## surface formed by adsorbing HCl on bare rutile TiO2(110) at an areal density of 1.7 nm⁻², removal of one surface atom as H2O(g), 1.15 nm^2 surface supercell
rev-vdW-DF2//r2SCAN+rVV10 results
remark: not checked against measurements; an upper bound; sensitive to the slab's thickness
lowest removal energy found among the sites, with any ligands supplied by the surface: 2.70 eV

## I adsorbed on clean Ag(111), coverage 1.2 nm⁻², removal of one surface atom as Ag(g), 0.86 nm^2 surface supercell
RPBE//r2SCAN+rVV10 results
remark: not checked against measurements; an upper bound
lowest removal energy found among the sites, with any ligands supplied by the surface: 2.25 eV